Task: estimate the r2SCAN result for Ba2Ag3AlGe4 (P-4m2).
Answer: Ge 4s orbital occupancy per atom 1.6, centre of gravity of the occupied Ge 4s states with respect to the Fermi energy -8.23 eV, Ge 4p orbital occupancy per atom 3.3 and centre of gravity of the occupied Ge 4p states with respect to the Fermi energy -2.52 eV

Task: estimate the r2SCAN result for SrTaAsO6 (P312).
Answer: O 2p orbital occupancy per atom 5.0 and occupied O 2p band centre relative to the VBM -1.96 eV

Q: What does r2SCAN+rVV10 give for Tl2InPaTe4 (P2/m)?
A: The Pa 6d orbital occupancy per atom is 2.7, the Pa 5f orbital occupancy per atom is 1.7, the centre of gravity of the occupied Pa 5f states with respect to the Fermi energy is -1.11 eV, the Te 5s orbital occupancy per atom is 1.7, the centre of gravity of the occupied Te 5s states with respect to the Fermi energy is -11.21 eV and the Te 5p orbital occupancy per atom is 4.2.

Task: estimate the r2SCAN+U+rVV10 result for Fr3NaMn2Cl8 (P-3m1).
Answer: Mn 3d orbital occupancy per atom 5.2, occupied Mn 3d band centre relative to the VBM -2.31 eV, Cl 3p orbital occupancy per atom 5.7 and occupied Cl 3p band centre relative to the VBM -1.72 eV

Q: What does r2SCAN give for CoRuIr4 (Cmc21)?
A: The Co 3d orbital occupancy per atom is 7.7, the centre of gravity of the occupied Co 3d states with respect to the Fermi energy is -2.54 eV, the Ru 4d orbital occupancy per atom is 7.2, the centre of gravity of the occupied Ru 4d states with respect to the Fermi energy is -3.22 eV, the Ir 5d orbital occupancy per atom is 7.8 and the centre of gravity of the occupied Ir 5d states with respect to the Fermi energy is -3.89 eV.

Task: estimate the r2SCAN result for Ba2NiAgZn6 (Fm-3m).
Answer: Zn 3d orbital occupancy per atom 10 and centre of gravity of the occupied Zn 3d states with respect to the Fermi energy -7.46 eV

Task: estimate the r2SCAN result for NbPt6Cu (P4/mmm).
Answer: Nb 4d orbital occupancy per atom 4.0, centre of gravity of the occupied Nb 4d states with respect to the Fermi energy -3.87 eV, Pt 5d orbital occupancy per atom 8.9, centre of gravity of the occupied Pt 5d states with respect to the Fermi energy -3.65 eV, Cu 3d orbital occupancy per atom 9.8 and centre of gravity of the occupied Cu 3d states with respect to the Fermi energy -2.00 eV

Q: What does r2SCAN+rVV10 give for Na3ErCl6 (P21/c)?
A: The Er 5d orbital occupancy per atom is 1.7, the Cl 3p orbital occupancy per atom is 5.6 and the occupied Cl 3p band centre relative to the VBM is -1.09 eV.

Task: estimate the r2SCAN result for PdAg2 (I4/mmm).
Answer: Pd 4d orbital occupancy per atom 9.5, centre of gravity of the occupied Pd 4d states with respect to the Fermi energy -2.07 eV, Ag 4d orbital occupancy per atom 9.9 and centre of gravity of the occupied Ag 4d states with respect to the Fermi energy -4.53 eV

Q: What does r2SCAN give for Ca3Mg9Pd2 (Immm)?
A: The Pd 4d orbital occupancy per atom is 9.7 and the centre of gravity of the occupied Pd 4d states with respect to the Fermi energy is -3.06 eV.

Q: What does r2SCAN+rVV10 give for Na2CeSnSe4 (P2/m)?
A: The Ce 5d orbital occupancy per atom is 1.9, the Ce 4f orbital occupancy per atom is 1.1, the centre of gravity of the occupied Ce 4f states with respect to the Fermi energy is -0.51 eV, the Sn 5s orbital occupancy per atom is 1.7, the centre of gravity of the occupied Sn 5s states with respect to the Fermi energy is -5.98 eV and the Sn 5p orbital occupancy per atom is 1.8.

Q: What does r2SCAN give for Mg7Zr (P-6m2)?
A: The Zr 4d orbital occupancy per atom is 3.9 and the centre of gravity of the occupied Zr 4d states with respect to the Fermi energy is -1.14 eV.